Calculated properties

mBJ predicts that Ba2PbSnO6 (space group Fm-3m) has a CBM effective mass of 0.13 mₑ. rSCAN gives Hf2TiO6 (space group Immm) (remark: doubtful) a CBM effective mass of 2.75 mₑ. r2SCAN gives the titanium oxide TiO2 (space group P6222) a CBM effective mass of 1.21 mₑ. When TiO2 (anatase, I41/amd) is measured, the electron mass is 1 m_e (smallest effective mass, slightly oxygen-deficient). rev-vdW-DF2 predicts that GaB5N3As3 (space group P-6m2) (remark: doubtful: the gap is so narrow that the bands may be inverted) has a CBM effective mass of 0.47 mₑ. PBEsol predicts that BeCd3S2Se2 (space group P3m1) (+1% biaxial strain in the (11-20) plane) has a CBM effective mass of 0.12 mₑ. r2SCAN+rVV10 gives SnSi2O6 (space group C2) a CBM effective mass of 0.55 mₑ. PBEsol predicts that thortveitite (Sc2Si2O7) (-1% biaxial strain in the (001) plane) has a CBM effective mass of 1.92 mₑ. PBE gives In3AlGa2N6 (space group P31m) (+3% uniaxial strain along [0001]) a CBM effective mass of 0.08 mₑ.